DFT results

## SnGe2 in P-3m1, Sn_Ge⁰ defect (next to 4 Ge), 24-atom cell
DFT (PBEsol) results
density of electronic states g(E) within roughly 0.4 eV on either side of the Fermi level: 0.076 states/eV per atom

## Mg3Sn in Pm-3m, neutral Mg-on-Sn antisite, 32-atom cell
r2SCAN meta-GGA results
remark: doubtful
density of electronic states g(E) within roughly 0.4 eV on either side of the Fermi level: 0.395 states/eV per atom

## molybdenum phosphide in P63/mmc, C_P defect, 25% C
LAK results
density of electronic states g(E) within roughly 0.4 eV on either side of the Fermi level: 0.406 states/eV per atom

## vanadium(III) oxybromide, 2D slab
rev-vdW-DF2 results
density of electronic states g(E) within roughly 0.4 eV on either side of the Fermi level: 0.731 states/eV per atom
spin polarization near EF: 96.27 %
maximum site-projected spin moment: 1.853 μ_B

## Ga4PAs2Sb in P3m1, V_Ga⁰ defect (next to 1 As and 3 Sb), 32-atom cell
DFT (PBE) results
remark: doubtful
density of electronic states g(E) within roughly 0.4 eV on either side of the Fermi level: 0.188 states/eV per atom

## PtSi4 in P4/nbm
r2SCAN meta-GGA results
density of electronic states g(E) within roughly 0.4 eV on either side of the Fermi level: 0.307 states/eV per atom

## Si3C2 in R-3m, F_i⁰ defect, 40-atom cell
DFT-LDA results
density of electronic states g(E) within roughly 0.4 eV on either side of the Fermi level: 0.099 states/eV per atom

## Al5Rh4Ir in P4/m
DFT (PBEsol) results
remark: doubtful
density of electronic states g(E) within roughly 0.4 eV on either side of the Fermi level: 0.276 states/eV per atom

## MoTe2 in P21/m
PBE+D3(BJ) results
density of electronic states g(E) within roughly 0.4 eV on either side of the Fermi level: 0.361 states/eV per atom

## dihafnium silicide in I4/mcm
DFT (PBE) results
density of electronic states g(E) within roughly 0.4 eV on either side of the Fermi level: 0.433 states/eV per atom

## GeSi7 in R3, Bi_Ge defect, 1 in 4
r2SCAN meta-GGA results
density of electronic states g(E) within roughly 0.4 eV on either side of the Fermi level: 0.157 states/eV per atom

## Al2NiNb in I-4m2
DFT (PBE) results
density of electronic states g(E) within roughly 0.4 eV on either side of the Fermi level: 0.804 states/eV per atom

## hP12-tungsten diboride, Al_B defect (site 3 of 3), 12.5% Al
DFT (PBE) results
density of electronic states g(E) within roughly 0.4 eV on either side of the Fermi level: 0.408 states/eV per atom

## BaNa4K in P-6m2
DFT (PBE) results
density of electronic states g(E) within roughly 0.4 eV on either side of the Fermi level: 0.749 states/eV per atom

## ZrTi2Se6, sheet
GFN1-xTB (tight binding) results
density of electronic states g(E) within roughly 0.4 eV on either side of the Fermi level: 0.918 states/eV per atom
maximum phonon frequency at Γ (simulation cell): 369.1 cm-1

## Ta3HfC4 in Pm-3m, Hf_Ta⁰ defect, 32-atom cell
DFT (PBE) results
remark: doubtful
density of electronic states g(E) within roughly 0.4 eV on either side of the Fermi level: 0.300 states/eV per atom

## zirconium ruthenium phosphide in P31m, P_Ru⁰ defect, 27-atom cell
DFT (PBEsol) results
density of electronic states g(E) within roughly 0.4 eV on either side of the Fermi level: 0.488 states/eV per atom

## MgZn2-type Os2Zr
DFT-LDA results
density of electronic states g(E) within roughly 0.4 eV on either side of the Fermi level: 0.908 states/eV per atom

## Hf2S3Se in P3m1
DFT-LDA results
remark: doubtful
density of electronic states g(E) within roughly 0.4 eV on either side of the Fermi level: 0.237 states/eV per atom

## ZrCo3B2 in P6/mmm
LAK results
density of electronic states g(E) within roughly 0.4 eV on either side of the Fermi level: 0.469 states/eV per atom

## Ti3Al3Si2C4 in P3m1
DFT (PBEsol) results
density of electronic states g(E) within roughly 0.4 eV on either side of the Fermi level: 0.234 states/eV per atom

## Pt3CoGe2Si2 in Pm
r2SCAN meta-GGA results
density of electronic states g(E) within roughly 0.4 eV on either side of the Fermi level: 0.270 states/eV per atom

## Si6C5Ge in P1, N_C defect (site 3 of 5), 1 in 10
DFT (PBEsol) results
density of electronic states g(E) within roughly 0.4 eV on either side of the Fermi level: 0.121 states/eV per atom

## diamond-cubic germanium
DFT (PBEsol) results
density of electronic states g(E) within roughly 0.4 eV on either side of the Fermi level: 0.039 states/eV per atom

## B2 MgLu in Pm-3m, neutral Lu vacancy, 32-atom cell
r2SCAN meta-GGA results
density of electronic states g(E) within roughly 0.4 eV on either side of the Fermi level: 0.858 states/eV per atom

## AgMg in R-3m, V_Ag⁰ defect, 32-atom cell
DFT (PBE) results
density of electronic states g(E) within roughly 0.4 eV on either side of the Fermi level: 0.331 states/eV per atom

## Hf5Ge3 in P63/mcm, Al substituting for Ge, 16.7% Al
LAK results
density of electronic states g(E) within roughly 0.4 eV on either side of the Fermi level: 0.468 states/eV per atom

## TiHfN2 in P3m1
DFT (PBE) results
density of electronic states g(E) within roughly 0.4 eV on either side of the Fermi level: 0.351 states/eV per atom

## Si4CGe3 in R3m, Al_Si defect (site 1 of 4), 25% Al
DFT (PBEsol) results
density of electronic states g(E) within roughly 0.4 eV on either side of the Fermi level: 0.211 states/eV per atom

## Al7Cu3Co4 in P3m1
r2SCAN meta-GGA results
density of electronic states g(E) within roughly 0.4 eV on either side of the Fermi level: 0.433 states/eV per atom
spin polarization near EF: -28.19 %
maximum site-projected spin moment: 1.532 μ_B

## ReMoS4 in C2/m
r2SCAN+D3(BJ) results
density of electronic states g(E) within roughly 0.4 eV on either side of the Fermi level: 0.426 states/eV per atom

## Nb2AsP in Imm2, As_Nb⁰ defect (next to 2 As and 4 P), 36-atom cell
DFT (PBEsol) results
density of electronic states g(E) within roughly 0.4 eV on either side of the Fermi level: 0.378 states/eV per atom